Computed values

PBE+D3(BJ) gives FeNbAs2Cl2 (space group P-6m2) (+2% biaxial strain in the (0001) plane) a volume of 18.1 Å3/atom.